{"formula": "Sr₂Sn intermetallic", "sg": "Fm3̄m", "xc": "r²SCAN", "computed direct band gap [eV]": 0.715}
{"formula": "Mg₂Pb₃S₅ (magnesium lead sulfide)", "sg": "R3̄m", "xc": "r²SCAN", "cell volume per atom [A^3/atom]": 22.9}